Calculated properties

Task: estimate the r2SCAN+rVV10 result for IrCa$_3$Cl$_3$ (Pm-3m).
Answer: V/N 25.2 Å^3/atom

Task: estimate the r2SCAN meta-GGA result for Sc$_4$Ge$_3$ (I-43d).
Answer: V/N 20.1 Å^3/atom

Q: What does r2SCAN+rVV10 give for CaB$_2$N$_2$H$_{10}$ (C2)?
A: The V/N is 8.0 Å^3/atom.

Task: estimate the r2SCAN meta-GGA result for alpha-MgLiP.
Answer: V/N 18.0 Å^3/atom

Q: What does r2SCAN+D4 give for Li4O(SO4) (F-43m)?
A: The V/N is 11.7 Å^3/atom.

Task: estimate the DFT (PBE) result for LaPbTe (P4/nmm).
Answer: V/N 32.9 Å^3/atom

Task: estimate the r2SCAN+rVV10 result for Ta$_2$NiSe$_3$S$_2$ (Cmcm).
Answer: V/N 21.1 Å^3/atom

Q: What does r2SCAN+rVV10 give for CaCs$_2$Te$_2$ (Ibam)?
A: The V/N is 49.1 Å^3/atom.